Simulation summary

We ran binary-encounter-Bethe (BEB) theory on Hartree-Fock orbitals with an ωB97M-V threshold on gaseous Si(OEt)3 (name: triethoxosilicon) (remark: not checked against measurements) and found that its total electron-impact ionization cross section at 50 eV is 20.6 Å², its total electron-impact ionization cross section at 70 eV is 22.5 Å², its total electron-impact ionization cross section at 100 eV is 22.4 Å², its total electron-impact ionization cross section at 200 eV is 18.3 Å², its total electron-impact ionization cross section at 500 eV is 10.9 Å² and its total electron-impact ionization cross section at 1000 eV is 6.67 Å².
We ran binary-encounter-Bethe (BEB) theory on Hartree-Fock orbitals with an ωB97M-V threshold on gaseous Si2 (name: disilicon) (remark: not checked against measurements) and found that its total electron-impact ionization cross section at 50 eV is 9.02 Å², its total electron-impact ionization cross section at 70 eV is 8.44 Å², its total electron-impact ionization cross section at 100 eV is 7.40 Å², its total electron-impact ionization cross section at 200 eV is 5.09 Å², its total electron-impact ionization cross section at 500 eV is 2.68 Å² and its total electron-impact ionization cross section at 1000 eV is 1.56 Å².
When gaseous CuCp(PH3) (name: (cyclopentadienyl)(phosphine)copper) is calculated with binary-encounter-Bethe (BEB) theory on Hartree-Fock orbitals with an ωB97M-V threshold (remark: not checked against measurements; Hartree-Fock's electronic state may differ from DFT's), the total electron-impact ionization cross section at 50 eV is 15.7 Å², the total electron-impact ionization cross section at 70 eV is 17.0 Å², the total electron-impact ionization cross section at 100 eV is 17.1 Å², the total electron-impact ionization cross section at 200 eV is 14.4 Å², the total electron-impact ionization cross section at 500 eV is 9.05 Å² and the total electron-impact ionization cross section at 1000 eV is 5.67 Å².
We ran binary-encounter-Bethe (BEB) theory on Hartree-Fock orbitals with an ωB97M-V threshold on gaseous GaMe(NMe2) (name: (dimethylamido)(methyl)gallium) (remark: not checked against measurements) and found that its total electron-impact ionization cross section at 50 eV is 13.2 Å², its total electron-impact ionization cross section at 70 eV is 13.9 Å², its total electron-impact ionization cross section at 100 eV is 13.6 Å², its total electron-impact ionization cross section at 200 eV is 10.9 Å², its total electron-impact ionization cross section at 500 eV is 6.56 Å² and its total electron-impact ionization cross section at 1000 eV is 4.06 Å².
When gaseous GeH2(NCMe) (name: (acetonitrile)dihydridogermanium) is calculated with binary-encounter-Bethe (BEB) theory on Hartree-Fock orbitals with an ωB97M-V threshold (remark: not checked against measurements), the total electron-impact ionization cross section at 50 eV is 10.8 Å², the total electron-impact ionization cross section at 70 eV is 11.0 Å², the total electron-impact ionization cross section at 100 eV is 10.3 Å², the total electron-impact ionization cross section at 200 eV is 7.86 Å², the total electron-impact ionization cross section at 500 eV is 4.48 Å² and the total electron-impact ionization cross section at 1000 eV is 2.69 Å².
We ran binary-encounter-Bethe (BEB) theory on Hartree-Fock orbitals with an ωB97M-V threshold on gaseous MoH(CO)2 (name: dicarbonylhydridomolybdenum) (remark: not checked against measurements; Hartree-Fock's electronic state may differ from DFT's) and found that its total electron-impact ionization cross section at 50 eV is 10.8 Å², its total electron-impact ionization cross section at 70 eV is 11.6 Å², its total electron-impact ionization cross section at 100 eV is 11.4 Å², its total electron-impact ionization cross section at 200 eV is 9.38 Å², its total electron-impact ionization cross section at 500 eV is 5.68 Å² and its total electron-impact ionization cross section at 1000 eV is 3.49 Å².
We ran binary-encounter-Bethe (BEB) theory on Hartree-Fock orbitals with an ωB97M-V threshold on gaseous Si(NEt2) (name: (diethylamido)silicon) (remark: not checked against measurements) and found that its total electron-impact ionization cross section at 50 eV is 16.0 Å², its total electron-impact ionization cross section at 70 eV is 16.6 Å², its total electron-impact ionization cross section at 100 eV is 15.9 Å², its total electron-impact ionization cross section at 200 eV is 12.3 Å², its total electron-impact ionization cross section at 500 eV is 7.09 Å² and its total electron-impact ionization cross section at 1000 eV is 4.27 Å².
When gaseous GaMe(O2CH) (name: (formato)(methyl)gallium) is calculated with binary-encounter-Bethe (BEB) theory on Hartree-Fock orbitals with an ωB97M-V threshold (remark: not checked against measurements), the total electron-impact ionization cross section at 50 eV is 9.09 Å², the total electron-impact ionization cross section at 70 eV is 9.97 Å², the total electron-impact ionization cross section at 100 eV is 10.0 Å², the total electron-impact ionization cross section at 200 eV is 8.45 Å², the total electron-impact ionization cross section at 500 eV is 5.32 Å² and the total electron-impact ionization cross section at 1000 eV is 3.35 Å².
We ran binary-encounter-Bethe (BEB) theory on Hartree-Fock orbitals with an ωB97M-V threshold on gaseous V(OiPr) (name: isopropoxovanadium) (remark: not checked against measurements; Hartree-Fock's electronic state may differ from DFT's) and found that its total electron-impact ionization cross section at 50 eV is 12.6 Å², its total electron-impact ionization cross section at 70 eV is 13.4 Å², its total electron-impact ionization cross section at 100 eV is 13.1 Å², its total electron-impact ionization cross section at 200 eV is 10.6 Å², its total electron-impact ionization cross section at 500 eV is 6.39 Å² and its total electron-impact ionization cross section at 1000 eV is 3.92 Å².
When gaseous SrO (name: strontium monoxide) is calculated with binary-encounter-Bethe (BEB) theory on Hartree-Fock orbitals with an ωB97M-V threshold (remark: not checked against measurements), the total electron-impact ionization cross section at 50 eV is 9.18 Å², the total electron-impact ionization cross section at 70 eV is 8.96 Å², the total electron-impact ionization cross section at 100 eV is 8.26 Å², the total electron-impact ionization cross section at 200 eV is 6.17 Å², the total electron-impact ionization cross section at 500 eV is 3.47 Å² and the total electron-impact ionization cross section at 1000 eV is 2.06 Å².
When gaseous Si(NMe2)3 (name: tris(dimethylamido)silicon) is calculated with binary-encounter-Bethe (BEB) theory on Hartree-Fock orbitals with an ωB97M-V threshold (remark: not checked against measurements), the total electron-impact ionization cross section at 50 eV is 24.7 Å², the total electron-impact ionization cross section at 70 eV is 26.3 Å², the total electron-impact ionization cross section at 100 eV is 25.6 Å², the total electron-impact ionization cross section at 200 eV is 20.3 Å², the total electron-impact ionization cross section at 500 eV is 11.9 Å² and the total electron-impact ionization cross section at 1000 eV is 7.19 Å².
When gaseous Mo(CO)4(NH3) (name: amminetetracarbonylmolybdenum) is calculated with binary-encounter-Bethe (BEB) theory on Hartree-Fock orbitals with an ωB97M-V threshold (remark: not checked against measurements; Hartree-Fock's electronic state may differ from DFT's), the total electron-impact ionization cross section at 50 eV is 17.8 Å², the total electron-impact ionization cross section at 70 eV is 19.4 Å², the total electron-impact ionization cross section at 100 eV is 19.4 Å², the total electron-impact ionization cross section at 200 eV is 16.2 Å², the total electron-impact ionization cross section at 500 eV is 9.91 Å² and the total electron-impact ionization cross section at 1000 eV is 6.12 Å².
We ran binary-encounter-Bethe (BEB) theory on Hartree-Fock orbitals with an ωB97M-V threshold on gaseous ZrCpMe2 (name: (cyclopentadienyl)dimethylzirconium) (remark: not checked against measurements; Hartree-Fock's electronic state may differ from DFT's) and found that its total electron-impact ionization cross section at 50 eV is 21.2 Å², its total electron-impact ionization cross section at 70 eV is 22.1 Å², its total electron-impact ionization cross section at 100 eV is 21.3 Å², its total electron-impact ionization cross section at 200 eV is 16.6 Å², its total electron-impact ionization cross section at 500 eV is 9.65 Å² and its total electron-impact ionization cross section at 1000 eV is 5.82 Å².
We ran binary-encounter-Bethe (BEB) theory on Hartree-Fock orbitals with an ωB97M-V threshold on gaseous SnCl(NMe2)2 (name: chlorobis(dimethylamido)tin) (remark: not checked against measurements; its ionization threshold is unsure) and found that its total electron-impact ionization cross section at 50 eV is 21.0 Å², its total electron-impact ionization cross section at 70 eV is 22.1 Å², its total electron-impact ionization cross section at 100 eV is 21.4 Å², its total electron-impact ionization cross section at 200 eV is 16.8 Å², its total electron-impact ionization cross section at 500 eV is 9.75 Å² and its total electron-impact ionization cross section at 1000 eV is 5.88 Å².
We ran binary-encounter-Bethe (BEB) theory on Hartree-Fock orbitals with an ωB97M-V threshold on gaseous 4-MeOC6H4NH2 (name: 4-methoxyaniline) (remark: not checked against measurements) and found that its total electron-impact ionization cross section at 50 eV is 17.4 Å², its total electron-impact ionization cross section at 70 eV is 18.7 Å², its total electron-impact ionization cross section at 100 eV is 18.4 Å², its total electron-impact ionization cross section at 200 eV is 14.9 Å², its total electron-impact ionization cross section at 500 eV is 8.83 Å² and its total electron-impact ionization cross section at 1000 eV is 5.38 Å².
When gaseous V(NMe2)4 (name: tetrakis(dimethylamido)vanadium) is calculated with binary-encounter-Bethe (BEB) theory on Hartree-Fock orbitals with an ωB97M-V threshold (remark: not checked against measurements; Hartree-Fock's electronic state may differ from DFT's), the total electron-impact ionization cross section at 50 eV is 32.2 Å², the total electron-impact ionization cross section at 70 eV is 34.4 Å², the total electron-impact ionization cross section at 100 eV is 33.8 Å², the total electron-impact ionization cross section at 200 eV is 27.2 Å², the total electron-impact ionization cross section at 500 eV is 16.1 Å² and the total electron-impact ionization cross section at 1000 eV is 9.82 Å².
We ran binary-encounter-Bethe (BEB) theory on Hartree-Fock orbitals with an ωB97M-V threshold on gaseous VS (name: vanadium monosulfide) (remark: not checked against measurements; its ionization threshold is unsure; Hartree-Fock's electronic state may differ from DFT's) and found that its total electron-impact ionization cross section at 50 eV is 8.87 Å², its total electron-impact ionization cross section at 70 eV is 8.71 Å², its total electron-impact ionization cross section at 100 eV is 8.05 Å², its total electron-impact ionization cross section at 200 eV is 6.08 Å², its total electron-impact ionization cross section at 500 eV is 3.49 Å² and its total electron-impact ionization cross section at 1000 eV is 2.11 Å².
We ran binary-encounter-Bethe (BEB) theory on Hartree-Fock orbitals with an ωB97M-V threshold on gaseous NEt3 (name: triethylamine) (remark: not checked against measurements) and found that its total electron-impact ionization cross section at 50 eV is 17.2 Å², its total electron-impact ionization cross section at 70 eV is 18.5 Å², its total electron-impact ionization cross section at 100 eV is 18.1 Å², its total electron-impact ionization cross section at 200 eV is 14.4 Å², its total electron-impact ionization cross section at 500 eV is 8.43 Å² and its total electron-impact ionization cross section at 1000 eV is 5.11 Å².
We ran binary-encounter-Bethe (BEB) theory on Hartree-Fock orbitals with an ωB97M-V threshold on gaseous BMe(NEt2) (name: (diethylamido)(methyl)boron) (remark: not checked against measurements) and found that its total electron-impact ionization cross section at 50 eV is 16.6 Å², its total electron-impact ionization cross section at 70 eV is 17.6 Å², its total electron-impact ionization cross section at 100 eV is 17.2 Å², its total electron-impact ionization cross section at 200 eV is 13.6 Å², its total electron-impact ionization cross section at 500 eV is 7.93 Å² and its total electron-impact ionization cross section at 1000 eV is 4.80 Å².
When gaseous Zr(OEt)3 (name: triethoxozirconium) is calculated with binary-encounter-Bethe (BEB) theory on Hartree-Fock orbitals with an ωB97M-V threshold (remark: not checked against measurements; Hartree-Fock's electronic state may differ from DFT's), the total electron-impact ionization cross section at 50 eV is 23.0 Å², the total electron-impact ionization cross section at 70 eV is 24.8 Å², the total electron-impact ionization cross section at 100 eV is 24.6 Å², the total electron-impact ionization cross section at 200 eV is 20.0 Å², the total electron-impact ionization cross section at 500 eV is 12.0 Å² and the total electron-impact ionization cross section at 1000 eV is 7.32 Å².
We ran binary-encounter-Bethe (BEB) theory on Hartree-Fock orbitals with an ωB97M-V threshold on gaseous Ni(CO)2(OH2) (name: aquadicarbonylnickel) (remark: not checked against measurements; its ionization threshold is unsure; Hartree-Fock's electronic state may differ from DFT's) and found that its total electron-impact ionization cross section at 50 eV is 9.12 Å², its total electron-impact ionization cross section at 70 eV is 10.5 Å², its total electron-impact ionization cross section at 100 eV is 11.0 Å², its total electron-impact ionization cross section at 200 eV is 10.1 Å², its total electron-impact ionization cross section at 500 eV is 6.76 Å² and its total electron-impact ionization cross section at 1000 eV is 4.35 Å².
We ran binary-encounter-Bethe (BEB) theory on Hartree-Fock orbitals with an ωB97M-V threshold on gaseous Ir(MeCp)(CO) (name: carbonyl(methylcyclopentadienyl)iridium) (remark: not checked against measurements; Hartree-Fock's electronic state may differ from DFT's; a ground state's spin is unsure) and found that its total electron-impact ionization cross section at 50 eV is 19.9 Å², its total electron-impact ionization cross section at 70 eV is 21.2 Å², its total electron-impact ionization cross section at 100 eV is 20.9 Å², its total electron-impact ionization cross section at 200 eV is 16.9 Å², its total electron-impact ionization cross section at 500 eV is 10.1 Å² and its total electron-impact ionization cross section at 1000 eV is 6.14 Å².
When gaseous MoO(OMe)2 (name: dimethoxooxomolybdenum) is calculated with binary-encounter-Bethe (BEB) theory on Hartree-Fock orbitals with an ωB97M-V threshold (remark: not checked against measurements; Hartree-Fock's electronic state may differ from DFT's; a ground state's spin is unsure), the total electron-impact ionization cross section at 50 eV is 12.9 Å², the total electron-impact ionization cross section at 70 eV is 14.1 Å², the total electron-impact ionization cross section at 100 eV is 14.2 Å², the total electron-impact ionization cross section at 200 eV is 11.9 Å², the total electron-impact ionization cross section at 500 eV is 7.26 Å² and the total electron-impact ionization cross section at 1000 eV is 4.48 Å².
When gaseous Ru(PH3) (name: (phosphine)ruthenium) is calculated with binary-encounter-Bethe (BEB) theory on Hartree-Fock orbitals with an ωB97M-V threshold (remark: not checked against measurements; Hartree-Fock's electronic state may differ from DFT's; a species has a lower, rearranged form), the total electron-impact ionization cross section at 50 eV is 10.1 Å², the total electron-impact ionization cross section at 70 eV is 10.3 Å², the total electron-impact ionization cross section at 100 eV is 9.73 Å², the total electron-impact ionization cross section at 200 eV is 7.55 Å², the total electron-impact ionization cross section at 500 eV is 4.39 Å² and the total electron-impact ionization cross section at 1000 eV is 2.66 Å².